Computed values

crystal	symmetry	functional	result
NbTiAs	Pmmn, No. 59	r2SCAN	mean Bader charge (Ti) 1.25 e; mean Bader charge (Nb) 0.41 e; mean Bader charge (As) -1.67 e
Np<sub>3</sub>Cs<sub>4</sub>O<sub>10</sub>	I4/mmm, No. 139	r2SCAN+U	nearest neighbours (Np–O) 1.89 Å; nearest neighbours (Cs–O) 3.12 Å